Calculated properties

PtS<sub>2</sub> in P2<sub>1</sub>/c / DD-RSH-CAM / calculated smallest valence-to-conduction band gap at the same k-point: 2.596 eV
Zn<sub>2</sub>SiO<sub>4</sub>-V, (001)-plane biaxial strain: +3%, cell clamped out of plane / LDA / calculated smallest valence-to-conduction band gap at the same k-point: 2.421 eV; vs expt.: unstrained Zn2SiO4 (willemite, R-3): band gap 5.4 eV
CoRh<sub>3</sub>As<sub>4</sub>S<sub>4</sub> in R3 / GW (G0W0@r2SCAN) / calculated smallest valence-to-conduction band gap at the same k-point: 2.130 eV
Na2BaSiSe4 in I-42m / PBEsol / calculated smallest valence-to-conduction band gap at the same k-point: 2.162 eV
CS<sub>14</sub> in R-3m, under an applied pressure of 1.5 GPa / AM05 / calculated smallest valence-to-conduction band gap at the same k-point: 2.359 eV
B<sub>5</sub>PAs<sub>3</sub>Sb in R3m, -1% biaxial strain parallel to (0001) / HSE06 / calculated smallest valence-to-conduction band gap at the same k-point: 2.415 eV
Cd<sub>2</sub>SeTe in P3m1, strained +4.5% in shear between [0001] and [11-20] / rVV10 (remark: doubtful: the gap is so narrow that the bands may be crossed or inverted) / calculated smallest valence-to-conduction band gap at the same k-point: 0.029 eV
KAuS<sub>2</sub>O<sub>8</sub> in P-1 / evGW0@PBEsol / calculated smallest valence-to-conduction band gap at the same k-point: 5.249 eV
Rb<sub>2</sub>SI<sub>4</sub> in I4/mmm / HSE06 / calculated smallest valence-to-conduction band gap at the same k-point: 2.674 eV / arithmetic mean of the Voigt and Reuss shear moduli: 4.18 GPa / modulus of elasticity (Hill average): 10.57 GPa / elastic stiffness coefficient c<sub>11</sub>: 14.40 GPa / elastic stiffness coefficient c<sub>12</sub>: 3.57 GPa / elastic stiffness coefficient c<sub>13</sub>: 4.43 GPa
Si<sub>3</sub>GeO<sub>8</sub> in Immm / r2SCAN-L / calculated smallest valence-to-conduction band gap at the same k-point: 4.311 eV
Ca<sub>2</sub>LaNbO<sub>6</sub> in C2/m, in the unit cell of Sr<sub>2</sub>LaNbO<sub>6</sub> / HSE06 / calculated smallest valence-to-conduction band gap at the same k-point: 4.647 eV
Pb<sub>2</sub>Cd<sub>2</sub>SnSe<sub>5</sub> in P-1 / HSE12s / calculated smallest valence-to-conduction band gap at the same k-point: 1.428 eV
C<sub>6</sub>HBr<sub>2</sub>N<sub>3</sub>O<sub>6</sub> in C2, under an applied pressure of 4.5 GPa / HSE06+D3(BJ) / calculated smallest valence-to-conduction band gap at the same k-point: 3.259 eV
La<sub>2</sub>YCu<sub>3</sub>O<sub>6</sub> in C2/m, (001)-plane biaxial strain: +3%, cell clamped out of plane / HSE06 / calculated smallest valence-to-conduction band gap at the same k-point: 3.945 eV
MoS<sub>2</sub> in P-6m2 / HSE06+D3 / calculated smallest valence-to-conduction band gap at the same k-point: 2.242 eV
TaNO2F6 in C2/m, at 1 GPa / LDA / calculated smallest valence-to-conduction band gap at the same k-point: 3.829 eV